Simulation summary

HSE run on NpN (Fm-3m) (remark: doubtful) finished: volume per atom = 15.0 A^3/atom
GW (G0W0@r2SCAN) run on rhombohedral AgGaS₂ (R-3m, No. 166) finished: calculated bandgap energy = 1.86 eV [experimental value: AgGaS2 (chalcopyrite, I-42d): band gap = 2.75 eV]
r2SCAN+rVV10 run on W3VSe3Te5 (P3m1) finished: volume per atom = 23.9 A^3/atom
PET-MAD-S 1.6 (machine-learned potential) run on orthorhombic NaAg₃HfS₄ (Ima2, No. 46) finished: volume per atom = 24.2 A^3/atom
HSE run on monoclinic YSc₂Al₂N₅ (C2/m, No. 12) finished: calculated direct band gap = 2.267 eV
AM05 run on orthorhombic Ta₆CrOsRu₄ (Immm, No. 71) finished: N(E) within ~0.4 eV of EF = 0.882 states/eV per atom
rVV10 run on orthorhombic MoNbS₄ (Pmmn, No. 59) (remark: without LO-TO splitting) finished: ω_max(Γ) = 398 cm-1
r²SCAN run on rhombohedral NaFeO₃ (R-3, No. 148) finished: largest atomic spin magnetic moment = 2.490 Bohr magnetons
WC run on FePdNi (C2/m) finished: N(E) within ~0.2 eV of EF = 0.745 states/eV per atom, spin polarisation in the vicinity of the Fermi level = -60.26 %, largest atomic spin magnetic moment = 2.911 Bohr magnetons
HSE run on triclinic Na₂Ba₂UO₂S₄ (P-1, No. 2), +1.2% uniaxial strain along [001] finished: unit-cell parameter a = 6.358 Å, lattice parameter b = 6.780 Å, cell length c = 6.911 Å, ρ_calc = 4.600 g/cc, mean nearest-neighbor separation = 2.447 Å, d_min(O–first shell) = 1.850 Å
DFT-LDA run on tetragonal Na₂FeH₄ (I4/mmm, No. 139) finished: enthalpy of formation = -0.20 eV/atom
MACE-MPA-0 (machine-learned potential) run on SnSi3S8 (C2) finished: lowest zone-center optical phonon frequency (negative if imaginary) = 75.39 cm-1
SevenNet-0 (machine-learned potential) run on monoclinic Ga₄NbO₈ (C2/m, No. 12) (remark: without LO-TO splitting) finished: ω_max(Γ) = 684 cm-1
r2SCAN+D3(BJ) run on orthorhombic Ti₈SnGeN₄O₂ (Imm2, No. 44), -3.6% biaxial strain in the (001) plane finished: N(E) within ~0.4 eV of EF = 0.473 states/eV per atom
GGA-PBEsol run on rhombohedral CaCu₂Ga (R-3m, No. 166) finished: B0 = 63 GPa
GGA-PBEsol run on triclinic Ti₂TaMoC₃ (P-1, No. 2), P-1 order with 60% unlike pairs finished: N(E) within ~0.4 eV of EF = 0.417 states/eV per atom, energy relative to the P-1 ordering with 80% unlike pairs = -4.320 meV atom⁻¹